First-principles data

| formula | system | theory | remark | r(C-O) [angstrom] | r(C-Mo) [angstrom] | bond length between adsorbate C and surface La [angstrom] | vertical distance above the highest heavy atom of the adsorbate-free surface [angstrom] |
|---|---|---|---|---|---|---|---|
| hexagonal La2O3 with a bare (0001) surface | C atom (bonded to O and Mo, and to La of the surface) of intact adsorbed Mo(CO)6, adsorbed at a surface density of 0.83 × 10¹⁴ per cm² | r2SCAN+rVV10 | a bond of the surface opens | 1.17 | 1.98 | 3.06 | 2.1 |